DFT results

formula & space group & system & method & energy difference ΔE with respect to the unstrained lattice [meV atom⁻¹] & uniaxial stress (tension positive) [GPa] \\
\hline
Hf2ZrS6 & Cm & +1% uniaxial strain along [100] & SOGGA & 0.624 & 0.956 \\